Calculated properties

## bare anatase TiO2(101), Xe atom (bonded to 2 F) of intact adsorbed XeF2, coverage 0.86 per nm²
r²SCAN on r²SCAN+rVV10 geometries results
remark: at best metastable, as a reacted form is lower
atoms-in-molecules (AIM) charge on Xe in the ground state: 1.24 e